Compound & System & Method & Remark & Result \\
\hline
gas-phase reaction SiMe3Et → SiHMe3 + C2H4 & - & transition-state theory on PBE0-D3(BJ) & not checked against measurements & log10 of the high-pressure rate constant in s⁻¹ (200 °C) -28.3; log10 of the high-pressure rate constant in s⁻¹ (300 °C) -21.1; log10 of the high-pressure rate constant in s⁻¹ (400 °C) -16.0 \\
dissociation of adsorbed CH$_2$CH into adsorbed CH$_2$C and an adsorbed H atom on Ni-terminated δ-Ni$_2$Si(100) (axes b < a < c) & - & harmonic transition-state theory on rev-vdW-DF2 & this method missed its lab check on barriers & log10 of the forward rate constant in s⁻¹ (200 °C) 5.2; log10 of the forward rate constant in s⁻¹ (300 °C) 6.7; log10 of the forward rate constant in s⁻¹ (400 °C) 7.7; log10 of the backward rate constant in s⁻¹ (300 °C, per site at unit coverages) 7.8 \\
gaseous [MgF2]2 & name: magnesium difluoride dimer & binary-encounter-Bethe (BEB) theory on Hartree-Fock orbitals with an ωB97M-V threshold & not checked against measurements; its ionization threshold is unsure & total electron-impact ionization cross section at 15 eV 0.300 Å²; total electron-impact ionization cross section at 20 eV 1.43 Å²; total electron-impact ionization cross section at 30 eV 3.90 Å²; total electron-impact ionization cross section at 50 eV 6.42 Å²; total electron-impact ionization cross section at 70 eV 7.47 Å²; total electron-impact ionization cross section at 100 eV 7.91 Å² \\
reaction Al(EtCp)(CH3)* → Al(CH3)* + (EtCp)* on Al-terminated RuAl(100) & - & optB88-vdW//rev-vdW-DF2 & the same calculation in rev-vdW-DF2 missed its lab check; only an estimate, as no saddle converged & activation barrier from the adsorbed reactant 0.79 eV \\
CH$_2$OH_ads on molybdenum (321) & - & rev-vdW-DF2 & this method missed its lab check & formation energy (against CH4(g), H2O(g) and H2(g)) 0.30 eV \\
amorphous In-Ga-Zn oxide (In:Ga:Zn = 2:1:2) & O atom (bonded to 3 In and 1 Ga; 2.80 Å from the defect) at interstitial H (charge -1; as a hydroxyl; nearest metals Ga at 2.3 Å, In at 2.4 Å, In at 2.6 Å, Zn at 2.7 Å and In at 2.9 Å) & LAK on r²SCAN geometries & such values missed their lab check; a learned potential made the glass; metals trap two of the electrons, and in HSE06 such forms are almost never as stable as charge +1 & quadrupole coupling C_Q of ¹⁷O -2.55 MHz \\
non-crystalline InGaZnO$_4$ & O atom (neighbours Zn at 2.05 Å (which has 4 O), In at 2.14 Å (5 O), In at 2.17 Å (6 O), In at 2.43 Å (5 O); 2.58 Å from the defect) at an O vacancy (charge +1; the missing O was bonded to 1 In, 1 Ga and 1 Zn; nearest metals In at 1.9 Å, Zn at 2.1 Å, Ga at 2.3 Å, In at 3.0 Å and In at 3.4 Å) & LAK on r²SCAN geometries & a learned potential made the glass; it may ionize in a larger cell; this form is never the stable one in HSE06 & net s spin on the atom (in its PAW sphere) 0.006 electrons; net p spin on the atom (in its PAW sphere) 0.052 electrons \\
indium zinc oxide (amorphous, 1 In per 2 Zn) & Zn atom (bonded to 4 O; 2.49 Å from the defect) at an O vacancy holding two H (charge 0; as two H on metals; the missing O was bonded to 2 In and 2 Zn; nearest metals Zn at 1.9 Å, In at 2.1 Å, In at 2.2 Å, Zn at 3.0 Å and Zn at 3.3 Å) & r2SCAN & not checked against measurements; a learned potential made the glass; with the core hole its sign may differ & initial-state Zn 1s binding-energy shift (relative to its element's mean in the defect-free film) -0.15 eV; initial-state Zn 1s binding-energy shift (relative to the same atom without the defect) -0.32 eV \\